Computed values

According to HSE06 on r2SCAN geometries (VASP), As substituting for Si at an intrinsic stacking fault (ISF) on (111) in SiC in F-43m, No. 216 (charge +1, relative to its site in the bulk on the polar fault's lower-energy side) (remark: not checked against measurements; uncertain by about 0.01 eV from the potential step across the fault) has a site energy (0.3 Å from the fault's middle towards the cation face, in hexagonal stacking) of 0.142 eV, a site energy (2.2 Å from the fault's middle towards the anion face, in hexagonal stacking) of 0.236 eV and a site energy (2.8 Å from the fault's middle towards the cation face, in cubic stacking) of 0.029 eV.
According to PBEsol on rescaled r2SCAN geometries (VASP), Ge-site Te substitution at the I3 (T2) fault lying in the (0001) plane of Ge in P6<sub>3</sub>/mmc, No. 194 (charge 0, relative to its site in the bulk) (remark: not checked against measurements; the charge may not stay on the guest; a lower structure may be missing) has a site energy (1.2 Å from the fault's middle, in hexagonal stacking) of 0.084 eV and a site energy (2.1 Å from the fault's middle, in cubic stacking) of 0.064 eV.
According to PBEsol on rescaled r2SCAN geometries (VASP), tantalum on an aluminum site at a coherent twin boundary (CTB) on (111) in Al in Fm-3m, No. 225 (relative to its site in the bulk) (remark: not checked against measurements; the reference site may not be converged) has a site energy (0.0 Å from the fault's middle, in hexagonal stacking) of -0.054 eV and a site energy (2.3 Å from the fault's middle, in cubic stacking) of 0.149 eV.
At the r2SCAN (VASP) level, Bi on P's site at the intrinsic stacking fault on (111) in GaP in F-43m (charge 0, relative to its site in the bulk) (remark: not checked against measurements) shows a site energy (0.4 Å from the fault's middle towards the anion face, in hexagonal stacking) of -0.055 eV, a site energy (2.8 Å from the fault's middle towards the cation face, in hexagonal stacking) of -0.044 eV, a site energy (3.6 Å from the fault's middle towards the anion face, in cubic stacking) of -0.009 eV, a site energy (5.9 Å from the fault's middle towards the cation face, in cubic stacking) of 0.000 eV and a site energy (9.9 Å from the fault's middle towards the anion face, in cubic stacking) of 0.000 eV.
At the HSE06 on r2SCAN geometries (VASP) level, C on Si's site at the coherent twin boundary on (111) in Si in Fd-3m (charge 0, relative to its site in the bulk) (remark: not checked against measurements) shows a site energy (1.2 Å from the fault's middle, in hexagonal stacking) of 0.037 eV, a site energy (2.0 Å from the fault's middle, in cubic stacking) of -0.003 eV and a site energy (5.1 Å from the fault's middle, in cubic stacking) of -0.003 eV.
At the r2SCAN (VASP) level, Mo substituting for Al at the (111) antiphase boundary in Al<sub>3</sub>Sc in Pm-3m, No. 221 (with a shift of 1/2[1-10], relative to its site in the bulk) (remark: not checked against measurements) shows a site energy (1.1 Å from the fault's middle, beside 8 Al and 4 Sc) of -0.038 eV, a site energy (1.1 Å from the fault's middle, beside 9 Al and 3 Sc) of -1.047 eV, a site energy (3.5 Å from the fault's middle, beside 4 Sc and 8 Al) of 0.130 eV and a site energy (10.6 Å from the fault's middle, beside 4 Sc and 8 Al) of 0.010 eV.
At the PBEsol on rescaled r2SCAN geometries (VASP) level, Sn on In's site at the intrinsic stacking fault on (111) in InP in F-43m (charge +1, relative to its site in the bulk on the polar fault's lower-energy side) (remark: not checked against measurements; uncertain by about 0.005 eV from the potential step across the fault) shows a site energy (0.4 Å from the fault's middle towards the cation face, in hexagonal stacking) of 0.017 eV, a site energy (3.0 Å from the fault's middle towards the anion face, in hexagonal stacking) of 0.034 eV and a site energy (3.9 Å from the fault's middle towards the cation face, in cubic stacking) of 0.000 eV.
At the PBEsol on rescaled r2SCAN geometries (VASP) level, P on As's site at the extrinsic stacking fault on (111) in GaAs in F-43m (charge 0, relative to its site in the bulk) (remark: not checked against measurements) shows a site energy (1.2 Å from the fault's middle towards the cation face, in cubic stacking) of -0.001 eV and a site energy (2.0 Å from the fault's middle towards the anion face, in hexagonal stacking) of 0.006 eV.